1. TaNi6In (space group P4/mmm), neutral Ni vacancy (next to 8 Ni and 4 Ta), 32-atom cell, from the pure elements: HSE06 (remark: doubtful: it includes the strain energy of another functional's geometry) ΔEf 2.14 eV
2. LaVO4 (space group I41/a), (001) surface, 8.9 Å film: HSE06 theoretical direct band gap 4.567 eV